orthorhombic Rh3AsP (I212121, orthorhombic), +2.4% (100) biaxial strain / HISS / density of states within about 0.2 eV of the Fermi level 0.313 states/eV per atom / energy relative to the unstrained cell 17.32 meV/atom / mean in-plane stress, positive in tension 7.800 GPa